Simulation summary

scalar-relativistic r2SCAN predicts that an isolated pair of neutral Ca and Bi atoms (lowest electronic state found, head-on collision, by centre-of-mass energy) (remark: not checked against measurements) has a r_min at 300 eV of 0.904 angstrom, a r_min at 1000 eV of 0.649 angstrom and a r_min at 3000 eV of 0.4562 angstrom.
r2SCAN-D4//ωB97X-D3(BJ) gives the gas-phase reaction e + COCl2 → CCl2 + O⁺ + 2e (remark: not checked against measurements) a thermodynamic threshold energy at 0 K of 21.01 eV.
PBEsol ΔSCF on r2SCAN+rVV10 geometries gives a surface Mg atom (bonded to 5 O, and to F of the adsorbate; level with the adsorbate-free surface's top heavy atom) beside reacted F2 (split into 2 × F (on Mg)) on clean MgO(100) surface (adsorption density 0.71 nm⁻²) (remark: its lab check passed, but had no case like this; its calibration, in a metal, may not carry over; other products may be lower) a BE(Mg 2p3/2) relative to E_vac of the surface prior to adsorption (single-line experimental calibration) of 54.06 eV.
HSE06+D3(BJ)//r2SCAN+rVV10 gives a single Pt adatom on 4H-SiC(0001), with one H on each top Si atom (including any reaction with the surface) (remark: the same calculation in r2SCAN+rVV10 missed its lab check; it reacts with the surface, and a lower structure may well be missing) a binding energy relative to the free atom (positive = bound) of 4.08 eV.
r2SCAN+rVV10 gives a surface O atom (bonded to H and Al, and to Al of the adsorbate; 0.1 Å below the adsorbate-free surface's top heavy atom) beside intact adsorbed AlMe2Cl on a-Al2O3 (7.2 OH/nm²) (adsorption density 0.90 nm⁻²) (remark: one small patch, and a learned potential made the glass; the surface is metastable, as it has a lower form; a bond of the surface opens) an oxygen–hydrogen bond length of 0.96 angstrom, an oxygen–aluminum bond length of 1.83 angstrom and an O(surface)-Al(adsorbate) bond distance of 1.84 angstrom.
r²SCAN predicts that Zr on Ta's site in θ-TaN (P-6m2) (remark: a doubtful electronic state; not checked against measurements) has a relaxation volume ΔV_rel of 3.2 Å³, a dE_f/dε for biaxial strain in the (001) plane, tension positive of -131 meV/% and a strain derivative of the defect formation energy under uniaxial tension along [100] of -46 meV/%.
RPBE + transition-state theory with a kT/h prefactor predicts that non-defect Ga-O bond near the interface of a-InGa3Zn2O8 covered by a-HfO2 (2.2 Å into the amorphous InGa3Zn2O8 from interface 1, total charge 0, reaction: Ga-O + H2O → Ga-OH + H-O) (remark: one path at one site in one model; may include a change elsewhere in the stack; not checked against measurements) has a common logarithm of the forward rate coefficient in s⁻¹, with zero-point correction, at 125 °C of 4.5, a common logarithm of the forward rate coefficient in s⁻¹, with zero-point correction, at 400 °C of 8.2, a log10(k_reverse [s⁻¹]) at 125 °C, incl. ZPE of 5.6 and a log10(k_reverse [s⁻¹]) at 400 °C, incl. ZPE of 8.8.
r²SCAN predicts that aluminum-doped ZrO2, monoclinic P21/c polymorph, 6.25% cation-site substitution, 1.56% of O sites vacant as compensation (epitaxially strained to the (001) plane of the polar phase at -3% biaxial strain, in its own lowest-energy orientation, single Zr30Al2O63 SQS) (remark: not checked against measurements) has a minimum pseudocubic lattice parameter of 4.903 angstrom, an intermediate edge length of the pseudocubic cell of 5.118 angstrom and a length of the longest pseudocubic cell edge of 5.439 angstrom.
rev-vdW-DF2 gives the elementary step CH3N(C)CH2* → CH3NC* + CH2* on CoAl(110) with mixed Al/Co termination (remark: this method missed its lab check; the program warned about an electronic state) an activation energy from the adsorbed reactant of 0.94 eV.
HSE06 ΔSCF gives a C atom (bonded to 4 Si at 1.85 to 2.00 Å; 2.0 Å from the defect's centre; 1.3 Å into the 4H-SiC from the interface at the Si face (0001) of 4H-SiC) at a Si dangling bond (backed by three C) (charge -1; 0.5 Å into the 4H-SiC from the interface at the Si face (0001) of 4H-SiC) in a stack of nitrided SiO2 on the (0001) and (000-1) faces of 4H-SiC (remark: atoms' shifts narrowly missed their lab check; one small model of the interface) a C 1s core-level shift (CLS) referenced to the average binding energy inside the 4H-SiC with the defect absent of -0.74 eV.
r2SCAN-D4//ωB97X-D3(BJ) predicts that the gas-phase oxidative addition Pt(CH3)2(cod) + Si2H6 → Pt(SiH3)2(CH3)2(cod) (cod: 1,5-cyclooctadiene) (remark: the same calculation in ωB97M-V missed its lab check on activation energies) has a 298 K activation enthalpy for the singlet channel measured from the separated-reactant asymptote of 74.1 kJ/mol.
a mean-field microkinetic model on rev-vdW-DF2 (worse than guessing on published processes) gives thermal ALD of Mo on Mo(110) from MoO2I2, then NH3, then H2 (doses: 10 Pa for 2 s then 100 Pa for 10 s then 100 Pa for 10 s, with 5 s purges) (remark: this model missed its lab check; saturation is unsure, as dense layers rebuild the surface; no growth of Mo, with solid MoN favoured; that may be false, as this functional puts deposition too far uphill) a net GPC (Mo, 100 °C) of 0.00 atoms/nm² and a net GPC (Mo, 300 °C) of 0.00 atoms/nm².
r2SCAN-D4//PBE0-D3(BJ) gives the gas-phase reaction Si(NMe2)3(SH) → Si(NMe2)3 + SH (remark: not checked against measurements) a bond dissociation energy at 298 K (as an enthalpy) of 378.6 kJ/mol.
r2SCAN+rVV10 predicts that the reaction Ru(dmbd)(CO)3 → Ru(dmbd)(CO)2* + CO* (Ru(dmbd)(CO)3 = tricarbonyl(2,3-dimethylbutadiene)ruthenium) at a full inhibitor layer of butanal (bound by butanal → C4H7O* + ½ H2; 5.6 per nm²), less one molecule per cell, on bare TiN(100) (1.78 nm² cell) (remark: not checked against measurements; a spectator ligand has slipped on or left its metal; a structure isn't fully relaxed) has an energy change of reaction from isolated reactants to adsorbed products of 1.13 eV.
HSE06 gives an O vacancy near the interface of monoclinic HfO2(001) on amorphous SiO2 (1.7 Å into the monoclinic HfO2 layer from interface 2, 3-fold coordinated by Hf) (remark: one site in one model; this method missed its lab check) a (0/-2) charge transition level above the a-SiO2 VBM of 6.17 eV and a depth of the (0/-2) defect level below the conduction band edge of amorphous SiO2 of 1.30 eV.
ωB97M(2)//PBE0-D3(BJ) predicts that the gas-phase reaction GeEt2 → GeHEt + C2H4 (remark: not checked against measurements) has a ΔH(298 K) of reaction of 119.6 kJ/mol.
r2SCAN+rVV10 gives wurtzite AlN doped with 16.7% In on the cation sites (uniform switching path through layered-hexagonal, (0001) film, ε_biax = -1%, one quasirandom Al40In8N48 cell) (remark: not checked against measurements) an energy barrier for polarization reversal of 585.4 meV per formula unit, a relative energy of the reversed state (initial state = 0, dopants not redistributed) of 0.4 meV per formula unit and a spontaneous polarization P_s (half the switched charge along c) of 135.1 μC cm⁻².
r2SCAN+rVV10//rev-vdW-DF2 gives CCHCHC(C)CHC* → CCHCHCCHC* + C* on Ir(111) (remark: the same calculation in rev-vdW-DF2 missed its lab check; the saddle is mainly another motion than the bond's breaking) an activation energy from the adsorbed reactant of 1.42 eV.
harmonic transition-state theory on rev-vdW-DF2 gives the H-transfer step from adsorbed CCOH to the Ru(10-15) surface, CCOH* → CCO* + H* (remark: this method missed its lab check on barriers) a log10(k_f/s⁻¹) at 200 °C of 2.9, a log10(k_f/s⁻¹) at 300 °C of 4.6, a log10(k_f/s⁻¹) at 400 °C of 5.9 and a log10 of the reverse reaction rate per site in s⁻¹ at unit coverages and 300 °C of 0.5.
r²SCAN gives N_i in low quartz (SiO2) (charge-state-specific ground-state geometry) (remark: not checked against measurements) a ΔV_rel (q = -1, E_F = E_V) of -0.7 Å³, a relaxation volume for q = -1, E_F at the CBM of -15.6 Å³, a linear strain dependence of the formation energy under in-plane biaxial tension on (001), defect charge -1, Fermi level pinned at the valence band edge of -31 meV/%, a dE_f/dε for uniaxial stress ∥ [100] (ε > 0 in tension, q = -1, E_F = E_VBM, min. over orientations) of -67 meV/% and a max. dE_f/dε over orientations (uniaxial stress ∥ [100], tensile ε > 0, q = -1, E_F = E_VBM) of 18 meV/%.
r2SCAN ΔSCF gives the nearest metal to an H on metal at interstitial H (charge -1) in amorphous oxide of Ga and Zn in the atomic ratio 1:5 (remark: not checked against measurements; a learned potential made the glass; without the cell's charged background, about 0.2 eV higher per unit of positive charge; some sites include a lasting rearrangement of the glass; most sites probably have a lower form) a Zn 2p BE shift vs. the defect-free film's Zn mean (average of 7 Zn sites) of 0.21 eV, a min. ΔBE(Zn 2p) (7 Zn sites, vs. mean Zn BE of the defect-free film) of -0.10 eV and a Zn 2p binding energy minus its mean over Zn atoms in the defect-free film, highest of 7 sites where the atom in question is Zn of 0.48 eV.
ωB97M-V/SMD//B3LYP-D4 predicts that the reaction of NH2OH, via its O atom, with the GeO2 cluster model Ge(OH)3-OGe(OH)3 that breaks the Ge–O bond in aqueous solution (extra explicit waters: 3, etchant: 1 M, mechanism: associative, path: alternative to the lowest found) (remark: this method missed its lab check) has a Gibbs free energy of activation ΔG‡ at 25 °C for the greatest climb from the reactants or any previously reached minimum of 59.1 kJ/mol.
rev-vdW-DF2//r2SCAN+rVV10 predicts that the reaction [C6H5N]H* + Hf(NMe2)4 → [C6H5N]Hf(NMe2)3* + HNMe2 (Hf(NMe2)4 = tetrakis(dimethylamido)hafnium) at a full inhibitor layer of aniline (bound by aniline → C6H6N* + ½ H2; 2.0 per nm²) on pristine Co(0001) (1.47 nm² surface unit cell) (remark: not checked against measurements; the separated products may be too high) has a ΔE, separated reactants → separated products of -0.70 eV.
a collision-limit estimate on r2SCAN-D4//PBE0-D3(BJ) gives the gas-phase reaction NbCl4(NMe2) → NbCl4 + NMe2 (remark: not checked against measurements) a log₁₀ of the upper-bound high-pressure-limit rate coefficient in s⁻¹ at 200 °C of -6.9, a log₁₀ of the upper-bound high-pressure-limit rate coefficient in s⁻¹ at 300 °C of -2.4 and a log₁₀ of the upper-bound high-pressure-limit rate coefficient in s⁻¹ at 400 °C of 0.8.
TASK gives oxygen vacancy (V_O) in the vicinity of the Al2O3/Si(001) interface (Al2O3/Si(001) interface 1 (upper Si face), 6.7 Å into the a-Al2O3, site coordinated by 3 Al) (remark: one site in one model; shallow levels aren't counted; includes a wider rearrangement of the stack; a lower structure may be missing) a stable defect charge at E_F − E_V = 0, with E_V that of Si of 2 e and a stable charge state at the Si CBM of 0.00 e.
r²SCAN predicts that the (-113) twin boundary in monoclinic HfO2 (remark: not checked against measurements) has a perfect-crystal cleavage energy for the planes of the boundary of 4.14 J/m^2.
LAK on r2SCAN geometries predicts that an O atom (bonded to 2 In and 1 Ga; 3.26 Å from the defect) at interstitial H (charge +1; as a hydroxyl; nearest metals In at 2.3 Å, Ga at 2.6 Å, In at 2.6 Å, In at 2.7 Å and Ga at 2.9 Å) in a-InGaZnO (In:Ga:Zn = 2:2:1) (remark: such values missed their lab check; a learned potential made the glass) has a ¹⁷O C_Q of 5.31 MHz.
r²SCAN gives an O atom (of a hydroxyl; neighbours In at 2.10 Å (which has 5 O), Zn at 2.17 Å (5 O), In at 2.41 Å (4 O); H at 0.979 Å; 0.98 Å from the defect) at interstitial H (charge -1; as a hydroxyl; nearest metals Zn at 2.3 Å, In at 2.5 Å, Ga at 2.6 Å, In at 2.8 Å and In at 3.4 Å) in a-InGaZnO (In:Ga:Zn = 3:2:1) (remark: such values missed their lab check; a learned potential made the glass; it may ionize in a larger cell; metals trap two of the electrons, and in HSE06 such forms are almost never as stable as charge +1) a ¹⁷O C_Q of -5.10 MHz and a η_Q of 0.45.
GGA-PBEsol gives SrTiO3 perovskite (1 In replacing Ti, 1 H interstitial, 8-f.u. cell) (most stable configuration found, fully relaxed cell, P1 symmetry) (remark: not checked against measurements) an ω_min of the optical phonons at Γ (41-atom cell, nonanalytic term excluded) of 45 cm^-1 and a frequency of the hardest optical Γ mode in the 41-atom cell with no LO-TO correction of 2680 cm^-1.
LAK gives ScIr3Si7 (R-3c) (r2SCAN structure) (remark: its Fermi surface is small, so slight doping could change this greatly) a v_F (Fermi-surface average) of 3.11 ×10⁵ m/s.
r²SCAN gives an extra Al atom in ordinary-density amorphous SiO2 built by bond switching (q = 0, average of the lowest-energy sites of the cells) (remark: the glass is a bond-switching model) a Q_B(Al) of 2.51 e and a net spin moment of 1 μ_B.
rev-vdW-DF2 gives an ordered monolayer of the thiol C18H38S (R-SH → RS* + H*, R = octadecyl, H* on a surface anion) on bare GaN(10-10) (3.04 molecules per nm², 1 per cell) (remark: this kind of calculation missed its lab check; such changes were mostly too negative) a surface-dipole contribution to the work function change on coating (vacuum-level step, no band bending) of -0.22 eV.